Calculated properties

reaction Al(CH3)3* → Al(CH3)2* + CH3* on Al/Sc-terminated Al3Sc(111) precovered with 2.5 Me-amd per nm², 2.03 nm² cell, Me-amd: N,N'-dimethylacetamidinate | r2SCAN+rVV10//rev-vdW-DF2 (remark: the same calculation in rev-vdW-DF2 missed its lab check on clean surfaces' barriers; the barrier may be too high, as the path starts above the reactants' lowest state; the surface itself rearranges; the layer rearranges into a higher form than its reference, and a lower one may exist) | activation energy of the reverse reaction from the separately adsorbed products: 1.20 eV | energy of the activated complex relative to the reactant in the gas phase: -0.29 eV
oxygen-assisted abstraction CH$_3$OH* + O* → CH$_3$O* + OH* on Mo(110) precovered with 10.7 O per nm², 1.12 nm² of surface per periodic cell | r2SCAN+rVV10//rev-vdW-DF2 (remark: the same calculation in rev-vdW-DF2 missed its lab check on clean surfaces' barriers; the layer rearranges into a lower form than its reference; the layer has a lower arrangement that the search missed; the layer rearranges into a higher form than its reference, and a lower one may exist) | activation energy of the reverse reaction from the separately adsorbed products: 1.52 eV
reaction Si2H6* + Cl* → SiH3SiH2* + HCl* on Ru/Si-terminated CsCl-type RuSi(110) precovered with 7.2 Cl per nm², 0.97 nm² of surface per periodic cell | optB88-vdW//rev-vdW-DF2 (remark: the same calculation in rev-vdW-DF2 missed its lab check on clean surfaces' barriers; an adsorbed state may be short-lived; the surface itself rearranges; an adsorbate has partly split; the barrier may be far too high, as the path may not begin at the reactant's lowest pose; the layer rearranges into a higher form than its reference, and a lower one may exist) | activation energy of the reverse reaction from the separately adsorbed products: 0.86 eV
the reaction HCOOH* → CHOH* + O* on Ir(111) precovered with 7.8 CO per nm², 1.03 nm² cell | r2SCAN+rVV10//rev-vdW-DF2 (remark: the same calculation in rev-vdW-DF2 missed its lab check on clean surfaces' barriers; the layer rearranges into a higher form than its reference, and a lower one may exist; the barrier may be too high, as the path starts above the reactants' lowest state) | activation energy of the reverse reaction from the separately adsorbed products: 0.85 eV
cleavage of SiH$_2$Cl$_2$* into SiH$_2$Cl* + Cl* on a NiSi$_2$(111) slab terminated by Si and pre-covered by 1.7 PF$_3$ per nm², 1.15 nm² of surface per periodic cell | RPBE//rev-vdW-DF2 (remark: an adsorbed state may be short-lived; only an estimate, as no saddle converged) | activation energy of the reverse reaction from the separately adsorbed products: 1.72 eV
the reaction H2* → 2 H* on Al-terminated Al3Ti(110) precovered with 21.4 H per nm², 1.4 nm² cell | RPBE//rev-vdW-DF2 (remark: the surface itself rearranges; the barrier may be too high, as the path starts above the reactants' lowest state; the layer rearranges into a higher form than its reference, and a lower one may exist; DFT didn't follow the whole path) | activation energy of the reverse reaction from the separately adsorbed products: 1.23 eV
the reaction Co(CH3CH(CH3)NCHCNCH(CH3)CH3)* → Co* + CH3CH(CH3)NCHCNCH(CH3)CH3* on Co/Si-terminated CoSi(100) precovered with 12.8 Si per nm², 1.56 nm² cell | optB88-vdW//rev-vdW-DF2 (remark: the same calculation in rev-vdW-DF2 missed its lab check on clean surfaces' barriers; the surface itself rearranges; the layer rearranges into a higher form than its reference, and a lower one may exist; the path may rise further; only an estimate, as no saddle converged) | activation energy of the reverse reaction from the separately adsorbed products: 1.27 eV
the reaction CH3CH2I* → CH3CHI* + H* on Ru(0001) precovered with 2.9 tmm per nm², 1.02 nm² cell, tmm: trimethylenemethane | RPBE//rev-vdW-DF2 (remark: further bonds break past the saddle) | activation energy of the reverse reaction from the separately adsorbed products: 0.91 eV | energy of the activated complex relative to the reactant in the gas phase: 3.12 eV
reaction RhCl(CO)* → RhCl* + CO* on Si-terminated MnP-type RhSi(011) (b < a < c) with 15.2 Si per nm² preadsorbed, 1.58 nm² of surface per periodic cell | rev-vdW-DF2 (remark: this method missed its lab check on clean surfaces' barriers; the surface itself rearranges; the barrier may be too high, as the path starts above the reactants' lowest state) | activation energy of the reverse reaction from the separately adsorbed products: 0.69 eV
elementary step H$_2$* → 2 H* on the Si-terminated (112) surface of tetragonal WSi$_2$ bearing 8.0 preadsorbed Cl per nm², 1.24 nm² of surface per periodic cell | rev-vdW-DF2 (remark: this method missed its lab check on clean surfaces' barriers; the surface itself rearranges; the layer rearranges into a lower form than its reference; the layer has a lower arrangement that the search missed; may include a further rebuilding of the surface; the products may have a lower form, or attract; the saddle is mainly another motion than the bond's breaking) | activation energy of the reverse reaction from the separately adsorbed products: 0.38 eV
CH$_3$CH(CH$_2$)CH$_3$* dissociation to CH$_3$C(CH$_2$)CH$_3$* + H* over N-precovered (8.2 nm⁻²), Al-terminated θ-CuAl$_2$(001), 1.46 nm² of surface per periodic cell | RPBE//rev-vdW-DF2 (remark: the surface itself rearranges; the layer rearranges into a higher form than its reference, and a lower one may exist; the layer rearranges into a lower form than its reference; the layer has a lower arrangement that the search missed; the search may have missed a lower arrangement of the layer; may include a further rebuilding of the surface) | activation energy of the reverse reaction from the separately adsorbed products: 0.94 eV
SiH$_3$Cl* dissociation to SiH$_2$Cl* and H* on the Ni/Si-terminated NiSi(111) surface at a preadsorbed Ni coverage of 7.8 nm⁻², 1.16 nm² of surface per periodic cell | optB88-vdW//rev-vdW-DF2 (remark: the same calculation in rev-vdW-DF2 missed its lab check on clean surfaces' barriers; an adsorbed state may be short-lived; the saddle is mainly another motion than the bond's breaking) | activation energy of the reverse reaction from the separately adsorbed products: 0.97 eV
dissociation of adsorbed NiCl$_2$ into adsorbed NiCl and adsorbed Cl on Ni-terminated δ-Ni$_2$Si(100), axes ordered b < a < c, at a N(CH$_3$)$_2$ precoverage of 3.8 nm⁻², 1.05 nm² of surface per periodic cell | r2SCAN+rVV10//rev-vdW-DF2 (remark: the same calculation in rev-vdW-DF2 missed its lab check on clean surfaces' barriers; the layer rearranges into a higher form than its reference, and a lower one may exist; may include the slab's own magnetism; the surface itself rearranges) | activation energy of the reverse reaction from the separately adsorbed products: 0.90 eV
cleavage of Si$_3$H$_8$* into SiH$_3$SiH$_2$SiH$_2$* + H* on a TaSi$_2$(10$\bar{1}$2) slab terminated by Si and pre-covered by 3.9 N(CH$_3$)$_2$ per nm², 1.53 nm² of surface per periodic cell | rev-vdW-DF2 (remark: this method missed its lab check on clean surfaces' barriers; the surface itself rearranges; the layer rearranges into a higher form than its reference, and a lower one may exist; an adsorbed state may be short-lived) | activation energy of the reverse reaction from the separately adsorbed products: 0.83 eV
reaction CO* → C* + O* on Al/Co-terminated CoAl(110) precovered with 6.6 O per nm², 0.91 nm² of surface per periodic cell | RPBE//rev-vdW-DF2 | activation energy of the reverse reaction from the separately adsorbed products: 1.50 eV | difference in gas-referenced transition-state energy between the covered and clean surfaces (covered − clean): -0.40 eV
reaction HN(CH3)2* → N(CH3)2* + H* on Al-terminated γ-TiAl(110) precovered with 8.8 C per nm², 1.37 nm² of surface per periodic cell | r2SCAN+rVV10//rev-vdW-DF2 (remark: the same calculation in rev-vdW-DF2 missed its lab check on clean surfaces' barriers; the surface itself rearranges; the layer rearranges into a lower form than its reference; an adsorbed state may be short-lived; the layer has a lower arrangement that the search missed; counts from the reactant's rearranged layer; may include a further rebuilding of the surface; the layer is metastable; the slab's lower magnetic state isn't used) | activation energy of the reverse reaction from the separately adsorbed products: 1.45 eV
CH$_3$CHCH$_2$* ⟶ CH$_2$CHCH$_2$* + H* on a 15.8 nm⁻² Si-precovered, Si-terminated PtSi(011) surface (b < a < c), 1.58 nm² of surface per periodic cell | RPBE//rev-vdW-DF2 (remark: the surface itself rearranges; the layer rearranges into a lower form than its reference; an adsorbed state may be short-lived; the barrier may be too high, as the path starts above the reactants' lowest state; the search may have missed a lower arrangement of the layer) | activation energy of the reverse reaction from the separately adsorbed products: 1.43 eV
decomposition of Si$_2$H$_6$* to SiH$_3$SiH$_2$* + H* over silicon-terminated NbSi$_2$(10$\bar{1}$2) with preadsorbed bromine (6.5 atoms/nm²), 1.53 nm² of surface per periodic cell | rev-vdW-DF2 (remark: this method missed its lab check on clean surfaces' barriers; the surface itself rearranges; the layer rearranges into a higher form than its reference, and a lower one may exist; an adsorbed state may be short-lived; the saddle has no imaginary mode on a rigid slab; DFT didn't follow the whole path) | activation energy of the reverse reaction from the separately adsorbed products: 1.03 eV
HCN* dissociation to CN* + H* over Si-precovered, Si-terminated Mo$_3$Si(110) (17.7 adatoms/nm²), 1.35 nm² of surface per periodic cell | optB88-vdW//rev-vdW-DF2 (remark: the same calculation in rev-vdW-DF2 missed its lab check on clean surfaces' barriers; the surface itself rearranges; the layer rearranges into a lower form than its reference; the search may have missed a lower arrangement of the layer; the saddle is mainly another motion than the bond's breaking) | activation energy of the reverse reaction from the separately adsorbed products: 1.15 eV
Si$_3$H$_8$(ads) → SiH$_3$SiH$_2$(ads) + SiH$_3$(ads) on Si-terminated TiSi$_2$(111) (C54 phase) precovered with 4.4×10¹⁴ CH$_3$CH(CH$_3$)O per cm², 1.36 nm² of surface per periodic cell | optB88-vdW//rev-vdW-DF2 (remark: the same calculation in rev-vdW-DF2 missed its lab check on clean surfaces' barriers; the surface itself rearranges; the layer rearranges into a higher form than its reference, and a lower one may exist; an adsorbed state may be short-lived; the layer has a lower arrangement that the search missed; the saddle has no imaginary mode on a rigid slab; counts from the reactant's rearranged layer; the top may be too high, as its layer is in a higher form than the reactant's; the search may have missed a lower arrangement of the layer) | activation energy of the reverse reaction from the separately adsorbed products: 1.29 eV
reaction SiHCl3* → SiHCl2* + Cl* on Si-terminated tetragonal MoSi2(112) precovered with 3.6 (Cp) per nm², 1.65 nm² of surface per periodic cell | r2SCAN+rVV10//rev-vdW-DF2 (remark: the same calculation in rev-vdW-DF2 missed its lab check on clean surfaces' barriers; the layer rearranges into a higher form than its reference, and a lower one may exist; the barrier may be too high, as the path starts above the reactants' lowest state; the search may have missed a lower arrangement of the layer; DFT didn't follow the whole path) | activation energy of the reverse reaction from the separately adsorbed products: 1.80 eV